Computed values

1. Mo(110)-(2×1)-O (θ = 1/2, 3-fold hollow sites), surface Mo atom (bonded to O and 10 Mo, and to 2 C of the adsorbate; 1.0 Å below the adsorbate-free surface's top heavy atom) beside intact adsorbed tricarbonyl(1,3-cyclohexadiene)ruthenium, adsorbate coverage of 0.89 per nm²: r²SCAN on r²SCAN+rVV10 geometries (remark: a bond of the surface opens) Bader charge on Mo in the ground state 0.81 e, Bader charge on Mo in the core-hole state, including the charge of the hole 0.33 e